Calculations on Li on Mg's site in AgMgVO4 (Pnma) with the study of a defect (r2SCAN, against HSE06's band edges, with one trapped carrier's self-interaction removed) yield a defect's formation energy in mid-gap, under the growth that favours it of -0.08 eV, a peak energy of the acceptor's emission of 2.34 eV and a defect's classical barrier to capture of 1.92 eV.

Calculations on PbFCl-type FISr with vdW-DF3-opt2 yield a net moment of 0.0 μB per atom.

With DFT-HSE06, we obtain for AgInS₄Zn₂ (I4̄, no. 82) a computed least direct gap of 2.14 eV.

Calculations on LuSbZr (P4/nmm, no. 129) with DFT-PBE yield a density of 8.73 g/cm³, an energy above competing phases of -45 meV/atom, a cohesive energy of 5.09 eV/atom and a states at Fermi level of 0.94 per eV per atom.